compound & space group & system & method & remark & result \\
\hline
NbNi5 & F-43m & W substituting for Nb, 1 in 4 & SG4 & - & substitution energy 1.13 eV \\
Ga$_2$In$_4$Sr$_3$ (010) surface & C2/m, No. 12 & 7.3 Å film & DFT-r2SCAN & - & work function 3.52 eV \\
Ga$_{11}$GeSe$_6$S$_6$ & P31m, No. 157 & close pair & DFT (LDA) & doubtful: it includes the strain energy of another functional's geometry & interaction energy of the pair (negative for attraction) -0.844 eV \\
Cd$_4$S$_3$Te & Cm, No. 8 & phosphorus at the tellurium position (PTe), 1 in 4 & DFT-r2SCAN & doubtful & substitution energy 1.44 eV \\
Zn$_2$AgMg & I$\bar{4}$m2, No. 119 & - & DFT-HSE06 & - & density of states within about 0.2 eV of the Fermi level 0.202 states/eV per atom; mean Fermi velocity 12.75 10⁵ m/s \\
ScY$_4$P$_5$ & I4/m, No. 87 & neutral lithium in an interstitial position ($\mathrm{Li_{i}}$), 30-atom cell, from the pure elements & DFT-r2SCAN & - & defect formation energy 0.39 eV \\
La$_2$BaO$_2$ (101) surface & I4/mmm, No. 139 & 4.1 Å film & vdW-DF3-opt1 & - & work function 2.44 eV \\
Al$_2$InP$_2$As & - & (100) thin film, about 8 Å thick (on the ordered crystal's own axes), with N for the outermost As & sX-LDA & - & ionization potential 5.62 eV \\